DFT results

Task: estimate the rev-vdW-DF2//r2SCAN+rVV10 result for the reaction O-H* + SiH3(NSi2H6) → O-SiH2(NSi2H6)* + H2 on methylated amorphous SiO2 (a model of SiOCH), with 2.8 Si-CH3 and 1.4 OH per nm² (1.45 nm² cell) (remark: not checked against measurements; one patch of a glass that a learned potential made; the slab may have a lower form).
Answer: reaction energy (from the separated reactants to the adsorbed products) -1.42 eV, reaction energy (from the separated reactants to the separated products) -1.37 eV and desorption energy of the gaseous product 0.05 eV

Q: What does rev-vdW-DF2 give for CH<sub>2</sub>CHCCH* → CHCHCCH* + H* on Rh(211) (remark: not checked against measurements)?
A: The reaction energy (each species adsorbed separately) is -0.03 eV.

Q: What does optB88-vdW//rev-vdW-DF2 give for the splitting of surface-bound SiClF into surface-bound SiCl and one fluorine adatom on the silicon/titanium-terminated (131) face of C54 TiSi<sub>2</sub> (a-axis shortest, c-axis longest) (remark: not checked against measurements)?
A: The reaction energy (each species adsorbed separately) is -0.29 eV.

Task: estimate the optB88-vdW//r2SCAN+rVV10 result for the reaction Hf(NO3)4 → HfN4O12* (with its ring open) at a full inhibitor layer of (dimethylamino)trimethylsilane (bound by SiMe3(NMe2) → SiC5H14N* + ½ H2; 1.9 per nm²), less one molecule per cell, on clean Ru(0001) (1.57 nm² periodic slab model) (remark: not checked against measurements; other bonds change too).
Answer: reaction energy (from the separated reactants to the adsorbed products) -9.50 eV

Task: estimate the optB88-vdW//rev-vdW-DF2 result for the reaction CH3CH2CH2* → CH3CHCH2* + H* on W(110) (remark: not checked against measurements).
Answer: reaction energy (each species adsorbed separately) -0.54 eV

Task: estimate the optB88-vdW//r2SCAN+rVV10 result for the reaction MoCl5 → MoCl4* + Cl* at a full inhibitor layer of bis(dimethylamino)dimethylsilane (bound by SiMe2(NMe2)2 → SiC6H17N2* + ½ H2; 2.0 per nm²) on clean Mo(110) (1.54 nm² periodic slab model) (remark: not checked against measurements; other bonds change too; the inhibitors move aside, over an unknown barrier).
Answer: reaction energy (from the separated reactants to the adsorbed products) -6.00 eV

Task: estimate the r2SCAN on r2SCAN+rVV10 geometries result for the reaction Si-OH + H2 → Si-H + H2O of one molecule with one Si-OH bond in amorphous SiO<sub>2</sub> containing one OH for every six silicon atoms (simulated as Si<sub>36</sub>O<sub>75</sub>H<sub>6</sub>) (cleavage of one 1.62 Å bond chosen for a low-lying transition state, between an attacked Si bonded to 4 O and a leaving O bonded to 1 H and 1 Si with a bond angle of 118°) (remark: the same calculation in r2SCAN+rVV10 missed its lab check on reaction energies; the glass is a bond-switching model).
Answer: reaction energy (from the free gas and the empty glass, with the by-product removed to the gas, negative if favourable) 1.12 eV

Q: What does HSE06-D3(BJ)//r2SCAN+rVV10 give for the reaction [C2H5O]* + MoO2Cl2 → Cl* + [C2H5O]MoO2Cl at a full inhibitor layer of ethanol (bound by EtOH + OH* → C2H5O* + H2O; 5.4 per nm²) on amorphous Al<sub>2</sub>O<sub>3</sub> surface with an OH density of 7.2 nm⁻² (1.11 nm² periodic slab model) (remark: not checked against measurements; one patch of a glass that a learned potential made; the slab has a lower form)?
A: The reaction energy (from the separated reactants to the adsorbed products) is -0.90 eV.

Task: estimate the optB88-vdW//rev-vdW-DF2 result for the elementary step COH(ads) → OH(ads) + C(ads) on tetragonal MoSi<sub>2</sub>(112) with Si termination (remark: not checked against measurements; the surface itself rearranges).
Answer: reaction energy (each species adsorbed separately) -1.02 eV

Q: What does rev-vdW-DF2 give for the surface step AlH(N(CH<sub>3</sub>)<sub>3</sub>)* → AlH* + N(CH<sub>3</sub>)<sub>3</sub>* on the Al/Sc-terminated Al<sub>3</sub>Sc(111) surface (remark: this method puts whole depositions too far uphill)?
A: The reaction energy (each species adsorbed separately) is 0.01 eV.

Q: What does rev-vdW-DF2 give for the surface reaction SiH<sub>3</sub>CH<sub>2</sub>CHCH<sub>2</sub>_ads → CH<sub>2</sub>CHCH<sub>2</sub>_ads + SiH<sub>3</sub>_ads at the Ni/Si-terminated (111) surface of NiSi (remark: not checked against measurements)?
A: The reaction energy (each species adsorbed separately) is -1.02 eV.

Task: estimate the optB88-vdW//rev-vdW-DF2 result for the reaction Al(acac)Cl* → Al(acac)* + Cl* on Al-terminated θ-CuAl2(001) (acac: acetylacetonate) (remark: this method puts whole depositions too far uphill; the surface itself rearranges).
Answer: reaction energy (each species adsorbed separately) 0.75 eV

Q: What does r2SCAN+rVV10//rev-vdW-DF2 give for the dissociation of Ir(acac)2* into Ir(acac)* and acac* on the Ir(211) surface (acac: acetylacetonate) (remark: this method puts whole depositions too far uphill)?
A: The reaction energy (each species adsorbed separately) is -0.45 eV.

Q: What does r2SCAN+rVV10//rev-vdW-DF2 give for the reaction Co(CH3CH(CH2)CH3)Cl* → Co(CH3C(CH2)CH3)Cl* + H* on Al/Co-terminated CoAl(110) (remark: this method puts whole depositions too far uphill; the energy of spin polarization is rev-vdW-DF2's; the program warned about an electronic state; the slab's lower magnetic state isn't used)?
A: The reaction energy (each species adsorbed separately) is -0.88 eV.

Q: What does r2SCAN+rVV10 give for the reaction N-H* + MoO2Br2 → N-MoOBr2(OH)* on AlN(0001), with NH2 on three in four of the top Al atoms and NH3 on the rest (1.00 nm² cell) (remark: not checked against measurements; other bonds change too; the polar slab has an unscreened field)?
A: The reaction energy (from the separated reactants to the adsorbed products, with the surface annealed) is -0.99 eV.

Task: estimate the HSE06-D3(BJ)//r2SCAN+rVV10 with a CCSD(T) cluster correction result for the reaction Cl* + H* → HCl(g) (recombinative desorption) at neighbouring atoms of two dimers in one row (Si-Cl and Si-H) on otherwise H-covered Si(001)-2×1, calculated in a cell of four dimers (1.18 nm² simulation cell) (remark: not checked against measurements).
Answer: reaction energy (to the adsorbed products, before desorption) 3.18 eV

Q: What does RPBE//rev-vdW-DF2 give for the reaction Ti(NH2)(Cp)* → Ti(Cp)* + NH2* on N/Ti-terminated TiN(100) (remark: this method puts whole depositions too far uphill)?
A: The reaction energy (each species adsorbed separately) is 1.19 eV.

Task: estimate the RPBE//r2SCAN+rVV10 result for the etch step (*Ge)3GeCl + Cl2(g) → (*Ge)2GeCl2 + *GeCl (Cl2 breaking the Ge-Ge back bond) on Ge(111), with one Cl on each top Ge atom (1.25 nm² cell) (remark: not checked against measurements; a ligand bridges two atoms, which the equation doesn't show; other bonds change too).
Answer: reaction energy (from the separated reactants to the product) 1.95 eV

Task: estimate the RPBE//rev-vdW-DF2 result for the reaction Rh(acac)3* + H* → Rh(acac)2* + Hacac* on Al/Rh-terminated RhAl(110) (Hacac: acetylacetone (enol), acac: acetylacetonate) (remark: this method puts whole depositions too far uphill).
Answer: reaction energy (each species adsorbed separately) -0.21 eV